Calculated properties

In2Ga4Sb5P in Cm, no. 8 by PET-OMAD-S (machine-learned potential) → incompressibility 49 GPa
Ga2BP3 in Cmc21, +0.75% uniaxial strain along [010] by DFT-r2SCAN → longest P–X distance (X = first-shell neighbor) 2.054 Å, average lateral strain -0.129 %
RbPdH3 in P63/mmc, no. 194 by MACE-MPA-0 (machine-learned potential) → mean atomic volume 16.2 Å³/atom
In2GaAs2Sb in P-3m1, no. 164, shear strain of +3.38% between the [0001] and [1-100] directions by PBEsol+D3 → mean density of states in a window of roughly ±0.2 eV centred on EF 0.478 states/eV per atom
Al6AsP3Sb2 in P1 by DFT-r2SCAN → direction-averaged hole mass mh (harmonic mean) 0.400 m_e
NbRuIr2 in P4/mmm, no. 123 by DFT-HSE06 → mean atomic volume 14.5 Å³/atom
ScRhGa5 in P4/mmm by DFT (LDA) → mean atomic volume 16.0 Å³/atom
SrGa2Se2Te2 in Cccm, no. 66 by DFT-PBEsol → Debye temperature ΘD from the average sound velocity 198.3 K